DFT-r2SCAN predicts that a neutral vacant Zn site in Ba2ZnN2 (I4/mmm) (Zn-rich) has an E_form of 1.50 eV. r²SCAN+rVV10 predicts that a neutral Ag vacancy in KAg2Te2 (I4/mmm) (Ag-rich) has an E_form of 0.59 eV. DFT-PBEsol predicts that a neutral vacant N site in Zr3Zn3N (Fd-3m) (N-rich) has an E_form of 4.43 eV. r²SCAN+rVV10 predicts that a neutral vacant S site in Ag2HgS2 (C2/m) (S-rich) has an E_form of 1.46 eV. DFT-r2SCAN gives a neutral vacant Br site in Hg2As3Br (C2/c) (Br-rich) an E_form of 1.91 eV. DFT-r2SCAN gives a neutral vacant O site in α-PbBiVO5 (O-rich) an E_form of 3.61 eV. DFT-r2SCAN gives a neutral vacant Au site in Ba3Au2 (R-3) (Au-rich) an E_form of 1.70 eV. r²SCAN0 predicts that a neutral O vacancy in ZrSiO4 (I41/amd) (O-rich) has an E_form of 6.27 eV. r²SCAN+rVV10 predicts that a neutral vacant Cu site in Cu2PdTe6 (P21/c) (Cu-rich) has an E_form of 0.39 eV. r²SCAN+U gives a neutral vacant O site in CaPbTi2O6 (Amm2) (O-rich) an E_form of 5.17 eV. DFT-r2SCAN predicts that a neutral vacant Zn site in Zr2ZnN (Cmcm) (Zn-rich) has an E_form of 2.24 eV. DFT-r2SCAN predicts that a neutral vacant N site in Zr2N (P42/mnm) (N-rich) has an E_form of 4.27 eV. DFT-r2SCAN gives a neutral vacant O site in Ti4SnO10 (P-421m) (O-rich) an E_form of 4.12 eV. DFT-r2SCAN predicts that a neutral vacant S site in BaAu2S2 (I41/amd) (S-rich) has an E_form of 2.29 eV. DFT-HSE06 gives a neutral vacant O site in Ga2GeO5 (Pnnm) (O-rich) an E_form of 3.47 eV. r²SCAN+rVV10 gives a neutral vacant Zn site in orthorhombic ZnGeN2 (Zn-rich) an E_form of 5.55 eV. DFT-r2SCAN gives a neutral vacant Y site in Gd3YO6 (R-3) (Y-rich) an E_form of 13.57 eV. r²SCAN+U gives a neutral V vacancy in V2P3O10 (P21/m) (V-rich) an E_form of 4.34 eV. DFT-r2SCAN gives a neutral N vacancy in Zr8O2N3 (R-3m) (N-rich) an E_form of 3.41 eV. r²SCAN+U gives a neutral vacant O site in NiV2O6 (C2/c) (O-rich) an E_form of 3.73 eV. r²SCAN+rVV10 gives a neutral vacant Se site in AgCd2GaSe4 (Cm) (Se-rich) an E_form of 1.54 eV. DFT-r2SCAN gives a neutral Fe vacancy in ScFeIr (Imma) (Fe-rich) an E_form of 1.94 eV. DFT-r2SCAN predicts that a neutral vacant N site in AlTiN2 (P4/mmm) (N-rich) has an E_form of 3.19 eV. DFT-r2SCAN predicts that a neutral vacant Ba site in Ba3Pt4As4 (Immm) (Ba-rich) has an E_form of 4.33 eV.